Computed values

compound & space group & theory & result \\
\hline
HfTi4P5 & R-3m & r2SCAN & shear modulus 91 GPa; Young modulus 226 GPa \\
In$_2$IBr & Amm2, No. 38 & r2SCAN & high-frequency dielectric constant ε$_∞$ (r2SCAN) 8.48 \\
Pt2ZrGa & P63/mmc & PBE & formation energy -0.99 eV per atom \\
Rb2PdI2Br4 & I4/mmm & HSE06 & computed minimum direct band gap 1.32 eV \\